Computed values

crystal & symmetry & method & remark & result & experiment \\
\hline
CsSc16N16 & I-42m, #121 & r2SCAN meta-GGA & - & elongation of the equilibrium shape 1; flatness of the equilibrium shape 9.42; share of the equilibrium shape on its main form of face 82 %; mean surface energy of the equilibrium shape 0.29 J/m²; sphericity of the equilibrium shape 0.45 & - \\
Ba3GeO & Imma & r2SCAN+rVV10 & - & elongation of the equilibrium shape 1.07; flatness of the equilibrium shape 1.05; mean surface energy of the equilibrium shape 0.61 J/m²; formation energy of a 5 nm particle -1.408 eV per atom; sphericity of the equilibrium shape 0.92 & - \\
La5Os2Si2Sb2O3Br & P4mm, #99 & r2SCAN+rVV10 & - & elongation of the equilibrium shape 1; flatness of the equilibrium shape 4.97; share of the equilibrium shape on its main form of face 71 %; mean surface energy of the equilibrium shape 0.59 J/m²; formation energy of a 5 nm particle -1.930 eV per atom; sphericity of the equilibrium shape 0.62 & - \\
DyGaO3 & Fddd, #70 & r2SCAN meta-GGA & with most of the surface rearranged & elongation of the equilibrium shape 1; flatness of the equilibrium shape 1.09; share of the equilibrium shape on its main form of face 29 %; mean surface energy of the equilibrium shape 1.49 J/m²; formation energy of a 5 nm particle -2.881 eV per atom; sphericity of the equilibrium shape 0.96 & - \\
RbNaCaLu4O8 & P21/m, #11 & r2SCAN meta-GGA & - & elongation of the equilibrium shape 1.03; flatness of the equilibrium shape 2.87; share of the equilibrium shape on its main form of face 55 %; mean surface energy of the equilibrium shape 0.62 J/m²; formation energy of a 5 nm particle -3.189 eV per atom; sphericity of the equilibrium shape 0.72 & - \\
Co2Pt9 & I4/mmm, #139 & r2SCAN meta-GGA & - & elongation of the equilibrium shape 1; flatness of the equilibrium shape 1.18; mean surface energy of the equilibrium shape 1.77 J/m²; formation energy of a 5 nm particle 0.133 eV per atom; sphericity of the equilibrium shape 0.92 & - \\
Ti2TaO6 & C2/m, #12 & r2SCAN+U & - & elongation of the equilibrium shape 1.05; share of the equilibrium shape on its main form of face 26 %; mean surface energy of the equilibrium shape 1.11 J/m²; formation energy of a 5 nm particle -3.116 eV per atom & - \\
SrCaY2Co2Ru2Si4 & P4mm & r2SCAN meta-GGA & - & elongation of the equilibrium shape 1; flatness of the equilibrium shape 3.62; share of the equilibrium shape on its main form of face 64 %; mean surface energy of the equilibrium shape 0.77 J/m²; formation energy of a 5 nm particle -0.500 eV per atom; sphericity of the equilibrium shape 0.71 & - \\
NaLiPt4Al8 & R-3m, #166 & r2SCAN meta-GGA & - & elongation of the equilibrium shape 1; flatness of the equilibrium shape 2.41; share of the equilibrium shape on its main form of face 52 %; mean surface energy of the equilibrium shape 0.86 J/m²; formation energy of a 5 nm particle -0.708 eV per atom; sphericity of the equilibrium shape 0.80 & - \\
Y2NiB10 & Pbam & r2SCAN meta-GGA & - & elongation of the equilibrium shape 1.02; flatness of the equilibrium shape 1.03; share of the equilibrium shape on its main form of face 49 %; mean surface energy of the equilibrium shape 1.76 J/m²; formation energy of a 5 nm particle -0.423 eV per atom; sphericity of the equilibrium shape 0.86 & - \\
Sc5Sb2Te2 & Cmce, #64 & r2SCAN+rVV10 & - & elongation of the equilibrium shape 1.02; flatness of the equilibrium shape 1.15; share of the equilibrium shape on its main form of face 25 %; mean surface energy of the equilibrium shape 0.96 J/m²; formation energy of a 5 nm particle -0.919 eV per atom; sphericity of the equilibrium shape 0.95 & - \\
Ba6Bi4O & P4/mnc, #128 & r2SCAN+rVV10 & - & elongation of the equilibrium shape 1.09; flatness of the equilibrium shape 1; mean surface energy of the equilibrium shape 0.52 J/m²; formation energy of a 5 nm particle -1.243 eV per atom; sphericity of the equilibrium shape 0.96; share of the equilibrium shape on {001} 0.0 % & - \\
Co5Si3 & P63/mcm & r2SCAN meta-GGA & - & elongation of the equilibrium shape 1; flatness of the equilibrium shape 1.17; mean surface energy of the equilibrium shape 1.87 J/m²; formation energy of a 5 nm particle -0.152 eV per atom; sphericity of the equilibrium shape 0.96 & - \\
Mn3In2Cl8 & C2/m, #12 & r2SCAN+rVV10 & - & elongation of the equilibrium shape 1.1; flatness of the equilibrium shape 1.96; share of the equilibrium shape on its main form of face 43 %; mean surface energy of the equilibrium shape 0.18 J/m²; formation energy of a 5 nm particle -1.394 eV per atom; sphericity of the equilibrium shape 0.85 & - \\
Zr2SiAs3 & P-4m2 & r2SCAN meta-GGA & - & elongation of the equilibrium shape 1; flatness of the equilibrium shape 1.38; share of the equilibrium shape on its main form of face 30 %; mean surface energy of the equilibrium shape 1.08 J/m²; formation energy of a 5 nm particle -0.734 eV per atom; sphericity of the equilibrium shape 0.92 & - \\
La3Co4Si2B2Br & P4/mmm, #123 & r2SCAN meta-GGA & - & elongation of the equilibrium shape 1; flatness of the equilibrium shape 5.32; share of the equilibrium shape on its main form of face 73 %; mean surface energy of the equilibrium shape 0.56 J/m²; formation energy of a 5 nm particle -0.576 eV per atom; sphericity of the equilibrium shape 0.61 & - \\
Ca2Cu2Sn3 & Cmcm, #63 & r2SCAN+rVV10 & - & elongation of the equilibrium shape 1.04; flatness of the equilibrium shape 1.01; share of the equilibrium shape on its main form of face 38 %; mean surface energy of the equilibrium shape 0.87 J/m²; formation energy of a 5 nm particle -0.278 eV per atom; sphericity of the equilibrium shape 0.95 & - \\
TbLu3Br6 & C2/m & r2SCAN+rVV10 & - & elongation of the equilibrium shape 5.41; flatness of the equilibrium shape 1.17; share of the equilibrium shape on its main form of face 38 %; mean surface energy of the equilibrium shape 0.18 J/m²; formation energy of a 5 nm particle -1.604 eV per atom; sphericity of the equilibrium shape 0.67 & - \\
Tm2Fe2Br & P63/mmc, #194 & r2SCAN meta-GGA & - & elongation of the equilibrium shape 1; flatness of the equilibrium shape 2.83; share of the equilibrium shape on its main form of face 56 %; mean surface energy of the equilibrium shape 0.71 J/m²; formation energy of a 5 nm particle -0.439 eV per atom; sphericity of the equilibrium shape 0.78 & - \\
calcium ferrite-type MgAl2O4 & Pnma & r2SCAN meta-GGA & - & elongation of the equilibrium shape 1.1; flatness of the equilibrium shape 1.27; share of the equilibrium shape on its main form of face 36 %; mean surface energy of the equilibrium shape 1.52 J/m²; formation energy of a 5 nm particle -3.056 eV per atom; sphericity of the equilibrium shape 0.90 & MgAl2O4 (spinel, Fd-3m): mean surface energy 1.8 J/m² (surface enthalpy, derived indirectly, oxide melt solution calorimetry) \\